{"compound": "Ru", "space_group": "No. 194", "system": "ordered alloy with Be substituting for 1 of 16 Ru atoms, neutral Ru15Be cell of symmetry P-6m2", "method": "DFT (r2SCAN)", "lattice constant a_avg expressed for the parent unit cell [Å]": 2.694, "mean c lattice constant per host cell [Å]": 4.234}